According to r²SCAN molecular dynamics, one impact of a neutral 25 eV Kr atom on HfO2(-111) (monoclinic, clean surface) (normally incident, aim offset 0.1 Å from the highest Hf atom, line passing O (at the top) at 1.69 Å and Hf (0.9 Å below the top) at 0.10 Å, slab 0 K, depth origin at the host's highest atom, increasing downward, negative above) (remark: one trajectory, not a mean) has a depth of the projectile (at 58.7 fs) of -0.91 Å, a depth of the projectile (at 76.7 fs) of -1.49 Å, a depth of the projectile (at 94.4 fs) of -2.09 Å and a depth of the projectile (at 112.7 fs) of -2.71 Å.
At the r²SCAN molecular dynamics level, one impact of a neutral 35 eV Ar atom on clean Si(100)-p(2×2) asymmetric-dimer surface after addition of 10.2 Cl/nm² (normal incidence aimed 1.55 Å from one Cl and 1.81 Å from another, these lying 0.7 Å and 1.9 Å below the top respectively, slab at 0 K, host's highest atom as depth zero with negative values above it) (remark: one trajectory, not a mean) shows a depth of the projectile (at 1 fs) of -2.65 Å, a depth of the projectile (at 6 fs) of -2.00 Å, a depth of the projectile (at 11 fs) of -1.35 Å, a depth of the projectile (at 16.1 fs) of -0.71 Å, a depth of the projectile (at 21.5 fs) of -0.07 Å and a depth of the projectile (at 27.4 fs) of 0.56 Å.
According to r²SCAN molecular dynamics, one impact of a neutral 25 eV Ar atom on bare (100)-oriented MgO surface (0° incidence (along the surface normal), flight line 0.62 Å from O and 1.48 Å from Mg in the top plane, slab temperature 0 K, depth = distance below the highest host atom, negative if above) (remark: one trajectory, not a mean) has a depth of the projectile (at 1.2 fs) of -3.77 Å, a depth of the projectile (at 7.1 fs) of -3.12 Å, a depth of the projectile (at 13 fs) of -2.47 Å, a depth of the projectile (at 19.1 fs) of -1.82 Å, a depth of the projectile (at 26.1 fs) of -1.19 Å and a depth of the projectile (at 42.1 fs) of -0.52 Å.
According to r²SCAN molecular dynamics, one impact of a neutral 50 eV Ar atom on β-Si3N4(0001) slab functionalized with 6.0 NH2 and 6.0 NH per square nanometre, onto which 5.3 HCl per square nanometre were added (along the normal, aimed 0.1 Å from the highest Si atom, closest distance of the line 1.22 Å to H 4.1 Å above the top and 0.33 Å to H 3.1 Å above the top, with the slab at 0 K, depths taken from the host's highest atom, positive beneath, negative above) (remark: one trajectory, not a mean) has a depth of the projectile (at 24.3 fs) of -3.52 Å, a depth of the projectile (at 30.1 fs) of -2.95 Å, a depth of the projectile (at 63.2 fs) of -0.06 Å, a depth of the projectile (at 150.1 fs) of -0.01 Å, a depth of the projectile (at 273 fs) of -3.01 Å and a depth of the projectile (at 379.4 fs) of -5.65 Å.